Calculated properties

1. otherwise H-passivated Si(110) surface, reaction SiH2Cl2(g) → SiH2Cl* + Cl* (dissociative adsorption) at two top atoms that surface each other across a trough (bare Si and bare Si), in-plane supercell area 1.25 nm²: r2SCAN+rVV10 zero-point correction to the activation barrier (from the adsorbed state) -0.01 eV, zero-point correction to the transition-state energy (relative to the separated reactants) 0.00 eV, zero-point correction to the adsorption energy before reaction 0.01 eV, zero-point correction to the reaction energy (from the separated reactants to the product) 0.04 eV